DFT results

| Compound | Symmetry | Case | Theory | Remark | Formation energy [eV] |
|---|---|---|---|---|---|
| Cs3Rb2CuSb2 | R-3m | neutral Cs vacancy (next to 2 Cs, 6 Rb and 6 Sb), 32-atom supercell, referenced to the pure elements | SevenNet-l3i5 (machine-learned potential) | - | -0.07 |
| Zr4CoNi | I422 | neutral Zr vacancy, 24-atom supercell, referenced to the pure elements | HSE06 | doubtful: it includes the strain energy of another functional's geometry | 2.46 |
| La2ScPt4Ga3 | P-4m2 | neutral Pt-on-Ga antisite (8-fold site), 30-atom supercell, referenced to the pure elements | PET-OMAD-S (machine-learned potential) | - | -0.14 |
| CaAlAsO | P63mc | neutral interstitial Al, 32-atom supercell, referenced to the pure elements | LDA | doubtful: it includes the strain energy of another functional's geometry | 4.07 |